Simulation summary

Yb2UTaO6 (C2/m) | r2SCAN+U | nearest neighbours (Ta–O): 2.02 Å | nearest neighbours (U–O): 2.24 Å | nearest neighbours (Yb–O): 2.33 Å
RbCdGeAs2 (P-1, No. 2) | r2SCAN+rVV10 | nearest neighbours (Ge–Ge): 2.42 Å | nearest neighbours (Ge–As): 2.44 Å | nearest neighbours (Cd–As): 2.64 Å | nearest neighbours (Rb–As): 3.39 Å
La3Ni4In2 intermetallic (C2/m, No. 12) | r2SCAN | nearest neighbours (Ni–Ni): 2.51 Å | nearest neighbours (Ni–In): 2.59 Å | nearest neighbours (La–Ni): 2.79 Å
Na2Cu2TiSe4 (C2/m) | r2SCAN | nearest neighbours (Cu–Se): 2.39 Å | nearest neighbours (Ti–Se): 2.62 Å | nearest neighbours (Na–Se): 2.98 Å
CuS3I (P1, No. 1) | r2SCAN+rVV10 | nearest neighbours (S–S): 2.04 Å | nearest neighbours (Cu–S): 2.23 Å | nearest neighbours (Cu–I): 2.57 Å
silver neptunium chloride AgNpCl6 (R-3, No. 148) | r2SCAN+rVV10 | nearest neighbours (Np–Cl): 2.53 Å | nearest neighbours (Ag–Cl): 2.68 Å
CaCu4Sn2 intermetallic (I4/mcm, No. 140) | r2SCAN | nearest neighbours (Cu–Cu): 2.52 Å | nearest neighbours (Cu–Sn): 2.61 Å | nearest neighbours (Ca–Cu): 3.19 Å
Y12Ni6Sn (Im-3) | r2SCAN | nearest neighbours (Ni–Ni): 2.34 Å | nearest neighbours (Y–Ni): 2.66 Å | nearest neighbours (Y–Sn): 3.49 Å
TeS2 (C2, No. 5) | r2SCAN+rVV10 | nearest neighbours (S–S): 2.08 Å | nearest neighbours (Te–S): 2.47 Å
zinc hafnium fluoride Zn2HfF8 (C2/m, No. 12) | r2SCAN | nearest neighbours (Zn–F): 1.95 Å | nearest neighbours (Hf–F): 2.00 Å
niobium nickel silicide NbNi2Si2 (I4/mmm, No. 139) | r2SCAN | nearest neighbours (Ni–Si): 2.23 Å | nearest neighbours (Nb–Si): 2.78 Å
Zr3Pt4 intermetallic (R-3, No. 148) | r2SCAN | nearest neighbours (Zr–Pt): 2.72 Å | nearest neighbours (Pt–Pt): 2.77 Å
calcium gold zinc germanide CaAuZnGe2 (I-4m2, No. 119) | r2SCAN | nearest neighbours (Ge–Ge): 2.44 Å | nearest neighbours (Au–Ge): 2.59 Å | nearest neighbours (Zn–Ge): 2.59 Å | nearest neighbours (Ca–Ge): 3.25 Å
cesium manganese indium chloride CsMnInCl4 (P2_1/m, No. 11) | r2SCAN+U+rVV10 | nearest neighbours (Mn–Cl): 2.33 Å | nearest neighbours (In–Cl): 2.91 Å | nearest neighbours (Cs–Cl): 3.40 Å
Ta4AlGeC2 (P-6m2) | r2SCAN | nearest neighbours (Ta–C): 2.18 Å | nearest neighbours (Ta–Ge): 2.69 Å | nearest neighbours (Ta–Al): 2.85 Å
Sc5ZrRu6 intermetallic (Immm, No. 71) | r2SCAN | nearest neighbours (Sc–Ru): 2.76 Å | nearest neighbours (Zr–Ru): 2.76 Å